DFT results

Formula & System & Method & Remark & Result \\
\hline
adsorbate-free rutile-type SnO2(110) & ordered monolayer of the carboxylic acid C13H23F3O2 (R-COOH → RCOO* + H*, R = 12,12,12-trifluorododecyl, H* on a surface anion), 2.33 molecules per nm², 1 per cell & rev-vdW-DF2 & sensitive to the slab's thickness & number of gauche bonds in the tails 0 per cell; mean number of bonds to the surface 2 per molecule; mean bond length from the molecule's O to the surface's Sn 2.18 Å \\
Ge(111), with one H on each top Ge atom & ordered monolayer of the alkyne C14H26 (Ge-H* + R-C≡CH → Ge-CH=CHR*, R = dodecyl), 4.81 molecules per nm², 2 per cell & rev-vdW-DF2 & - & number of gauche bonds in the tails 0 per cell; mean number of bonds to the surface 1 per molecule; mean bond length from the molecule's C to the surface's Ge 1.96 Å \\
Al(111) (clean surface) & ordered monolayer of the thiol C11H22S (R-SH → RS* + ½ H2, R = undec-10-enyl), 4.84 molecules per nm², 1 per cell & rev-vdW-DF2 & - & number of gauche bonds in the tails 0 per cell; mean number of bonds to the surface 2 per molecule; mean bond length from the molecule's S to the surface's Al 2.45 Å \\
Ir(111) (clean surface) & ordered monolayer of the alkyne C6H10 (R-C≡CH → RCC* + ½ H2, R = butyl), 5.24 molecules per nm², 1 per cell & rev-vdW-DF2 & - & number of gauche bonds in the tails 0 per cell; mean number of bonds to the surface 4 per molecule; mean bond length from the molecule's C to the surface's Ir 2.08 Å \\
adsorbate-free rutile-type GeO2(110) & ordered monolayer of the carboxylic acid C9H18O2 (R-COOH → RCOO* + H*, R = octyl, H* on a surface anion), 2.8 molecules per nm², 1 per cell & rev-vdW-DF2 & sensitive to the slab's thickness & number of gauche bonds in the tails 0 per cell; mean number of bonds to the surface 2 per molecule; mean bond length from the molecule's O to the surface's Ge 2.02 Å \\
Ta(110) (clean surface) & ordered monolayer of the phosphonic acid C11H23O3P (R-PO(OH)2 → RPO3H* + ½ H2, R = undec-10-enyl), 4.35 molecules per nm², 1 per cell & rev-vdW-DF2 & - & number of gauche bonds in the tails 0 per cell; mean number of bonds to the surface 2 per molecule; mean bond length from the molecule's O to the surface's Ta 2.13 Å \\
uncoated TiN(100) substrate & ordered monolayer of the carboxylic acid C12H25NO2 (R-COOH → RCOO* + ½ H2, R = 11-aminoundecyl), 3.2 molecules per nm², 2 per cell & rev-vdW-DF2 & - & number of gauche bonds in the tails 0 per cell; mean number of bonds to the surface 2 per molecule; mean bond length from the molecule's O to the surface's Ti 2.08 Å \\
Rh(111) (clean surface) & ordered monolayer of the alcohol C8H18O (R-OH → RO* + ½ H2, R = octyl), 4.02 molecules per nm², 1 per cell & rev-vdW-DF2 & - & number of gauche bonds in the tails 0 per cell; mean number of bonds to the surface 3 per molecule; mean bond length from the molecule's O to the surface's Rh 2.14 Å \\